{"compound": "Sc2AsP", "space_group": "P63/mmc", "method": "r²SCAN", "magnitude of e²qQ/h at the As site [MHz]": 3.81, "highest nuclear quadrupole resonance frequency of arsenic [MHz]": 1.91, "zz component of the P electric-field-gradient tensor in its principal axis system [×10²¹ V/m²]": 0.17, "P quadrupolar asymmetry parameter η_Q": 0.00}
{"compound": "Sr3CrTi2O9", "space_group": "C2/m", "method": "r2SCAN+U", "magnitude of e²qQ/h at the Ti site [MHz]": 6.85, "highest nuclear quadrupole resonance frequency of titanium [MHz]": 1.47}
{"compound": "trigonal Co2Pd", "space_group": "P-3m1", "method": "r²SCAN", "magnitude of e²qQ/h at the Pd site [MHz]": 69.9, "highest nuclear quadrupole resonance frequency of palladium [MHz]": 21.0}
{"compound": "HfCrGe", "space_group": "I4/mmm", "method": "r²SCAN", "magnitude of e²qQ/h at the Cr site [MHz]": 5.40, "highest nuclear quadrupole resonance frequency of chromium [MHz]": 2.72, "zz component of the Ge electric-field-gradient tensor in its principal axis system [×10²¹ V/m²]": 2.36, "Ge quadrupolar asymmetry parameter η_Q": 0.00, "magnitude of e²qQ/h at the Ge site [MHz]": 11.2, "highest nuclear quadrupole resonance frequency of germanium [MHz]": 1.86}
{"compound": "hexagonal Sc3Zr3FeSb2", "space_group": "P-62m", "method": "r²SCAN", "magnitude of e²qQ/h at the Zr site [MHz]": 12.5, "highest nuclear quadrupole resonance frequency of zirconium [MHz]": 3.76, "zz component of the Fe electric-field-gradient tensor in its principal axis system [×10²¹ V/m²]": -3.04, "Fe quadrupolar asymmetry parameter η_Q": 0.00, "zz component of the Sb electric-field-gradient tensor in its principal axis system [×10²¹ V/m²]": 1.23, "Sb quadrupolar asymmetry parameter η_Q": 0.00}
{"compound": "CrGePO", "space_group": "P4/nmm", "method": "r²SCAN", "magnitude of e²qQ/h at the O site [MHz]": 3.52, "highest nuclear quadrupole resonance frequency of oxygen [MHz]": 1.05}
{"compound": "trigonal BaUNpS6", "space_group": "P-31c", "method": "r2SCAN+rVV10", "magnitude of e²qQ/h at the S site [MHz]": 1.58, "highest nuclear quadrupole resonance frequency of sulfur [MHz]": 0.888}
{"compound": "2H-LiNbS2", "space_group": "P63/mmc", "method": "r²SCAN", "magnitude of e²qQ/h at the Nb site [MHz]": 24.2, "highest nuclear quadrupole resonance frequency of niobium [MHz]": 4.03, "zz component of the S electric-field-gradient tensor in its principal axis system [×10²¹ V/m²]": -2.12, "S quadrupolar asymmetry parameter η_Q": 0.00, "magnitude of e²qQ/h at the S site [MHz]": 3.56, "highest nuclear quadrupole resonance frequency of sulfur [MHz]": 1.78}
{"compound": "monoclinic BiIn2SbTe4", "space_group": "P2/m", "method": "r2SCAN+rVV10", "magnitude of e²qQ/h at the Sb site [MHz]": 16.6, "highest nuclear quadrupole resonance frequency of antimony [MHz]": 4.91}
{"compound": "tetragonal CaPd2Zn2", "space_group": "I4/mmm", "method": "r²SCAN", "magnitude of e²qQ/h at the Pd site [MHz]": 101, "highest nuclear quadrupole resonance frequency of palladium [MHz]": 30.3, "zz component of the Zn electric-field-gradient tensor in its principal axis system [×10²¹ V/m²]": -2.72, "Zn quadrupolar asymmetry parameter η_Q": 0.00, "magnitude of e²qQ/h at the Zn site [MHz]": 8.03, "highest nuclear quadrupole resonance frequency of zinc [MHz]": 2.41}
{"compound": "tetragonal MoNiPt6", "space_group": "P4/mmm", "method": "r²SCAN", "magnitude of e²qQ/h at the Ni site [MHz]": 50.9, "highest nuclear quadrupole resonance frequency of nickel [MHz]": 25.4}
{"compound": "trigonal Cr2TaO6", "space_group": "P-31m", "method": "r2SCAN+U", "magnitude of e²qQ/h at the Ta site [MHz]": 453, "highest nuclear quadrupole resonance frequency of tantalum [MHz]": 97.1, "zz component of the O electric-field-gradient tensor in its principal axis system [×10²¹ V/m²]": -4.16, "O quadrupolar asymmetry parameter η_Q": 0.30, "magnitude of e²qQ/h at the O site [MHz]": 2.57, "highest nuclear quadrupole resonance frequency of oxygen [MHz]": 0.759}
{"compound": "tetragonal Ba2GaAl7", "space_group": "P-4m2", "method": "r²SCAN", "magnitude of e²qQ/h at the Ga site [MHz]": 27.1, "highest nuclear quadrupole resonance frequency of gallium [MHz]": 13.5}
{"compound": "Na2CuAs", "space_group": "Cmcm", "method": "r²SCAN", "magnitude of e²qQ/h at the Cu site [MHz]": 45.1, "highest nuclear quadrupole resonance frequency of copper [MHz]": 22.8, "zz component of the As electric-field-gradient tensor in its principal axis system [×10²¹ V/m²]": 0.138, "As quadrupolar asymmetry parameter η_Q": 0.18, "magnitude of e²qQ/h at the As site [MHz]": 1.04, "highest nuclear quadrupole resonance frequency of arsenic [MHz]": 0.520}
{"compound": "orthorhombic Sr2EuCu2GaO7", "space_group": "Ima2", "method": "r2SCAN+U", "magnitude of e²qQ/h at the Cu site [MHz]": 56.7, "highest nuclear quadrupole resonance frequency of copper [MHz]": 28.4, "zz component of the Ga electric-field-gradient tensor in its principal axis system [×10²¹ V/m²]": -9.25, "Ga quadrupolar asymmetry parameter η_Q": 0.16, "magnitude of e²qQ/h at the Ga site [MHz]": 38.3, "highest nuclear quadrupole resonance frequency of gallium [MHz]": 19.2}
{"compound": "ScZrAs2", "space_group": "I41/amd", "method": "r²SCAN", "magnitude of e²qQ/h at the Zr site [MHz]": 1.32, "highest nuclear quadrupole resonance frequency of zirconium [MHz]": 0.395, "zz component of the As electric-field-gradient tensor in its principal axis system [×10²¹ V/m²]": 0.60, "As quadrupolar asymmetry parameter η_Q": 0.61, "magnitude of e²qQ/h at the As site [MHz]": 4.54, "highest nuclear quadrupole resonance frequency of arsenic [MHz]": 2.41}
{"compound": "tetragonal Ti2CuH2", "space_group": "I4/mmm", "method": "r²SCAN", "magnitude of e²qQ/h at the Cu site [MHz]": 21.2, "highest nuclear quadrupole resonance frequency of copper [MHz]": 10.6, "zz component of the H electric-field-gradient tensor in its principal axis system [×10²¹ V/m²]": -0.13, "H quadrupolar asymmetry parameter η_Q": 0.00, "magnitude of e²qQ/h at the H site [MHz]": 0.0087, "highest nuclear quadrupole resonance frequency of hydrogen [MHz]": 0.0065}
{"compound": "orthorhombic RuAsP", "space_group": "Pmn21", "method": "r²SCAN", "magnitude of e²qQ/h at the As site [MHz]": 137, "highest nuclear quadrupole resonance frequency of arsenic [MHz]": 76.5, "zz component of the P electric-field-gradient tensor in its principal axis system [×10²¹ V/m²]": -8.00, "P quadrupolar asymmetry parameter η_Q": 0.32}
{"compound": "monoclinic CoNiP6", "space_group": "C2/m", "method": "r²SCAN", "magnitude of e²qQ/h at the Ni site [MHz]": 9.14, "highest nuclear quadrupole resonance frequency of nickel [MHz]": 4.60}
{"compound": "monoclinic BaSr2OsO6(O2)", "space_group": "P2/m", "method": "r²SCAN", "magnitude of e²qQ/h at the Sr site [MHz]": 18.8, "highest nuclear quadrupole resonance frequency of strontium [MHz]": 3.06}
{"compound": "KZnNpS3", "space_group": "Cmcm", "method": "r2SCAN+rVV10", "magnitude of e²qQ/h at the Zn site [MHz]": 14.4, "highest nuclear quadrupole resonance frequency of zinc [MHz]": 4.27}
{"compound": "trigonal Y3SbS2", "space_group": "P-3m1", "method": "r²SCAN", "magnitude of e²qQ/h at the S site [MHz]": 2.18, "highest nuclear quadrupole resonance frequency of sulfur [MHz]": 1.09}
{"compound": "orthorhombic ScTi", "space_group": "Pbcm", "method": "r²SCAN", "magnitude of e²qQ/h at the Ti site [MHz]": 19.2, "highest nuclear quadrupole resonance frequency of titanium [MHz]": 4.08}
{"compound": "hexagonal Sr3AuGa3Ge2", "space_group": "P-62m", "method": "r²SCAN", "magnitude of e²qQ/h at the Ga site [MHz]": 17.7, "highest nuclear quadrupole resonance frequency of gallium [MHz]": 8.86, "zz component of the Ge electric-field-gradient tensor in its principal axis system [×10²¹ V/m²]": -19.2, "Ge quadrupolar asymmetry parameter η_Q": 0.00, "magnitude of e²qQ/h at the Ge site [MHz]": 91.1, "highest nuclear quadrupole resonance frequency of germanium [MHz]": 15.2}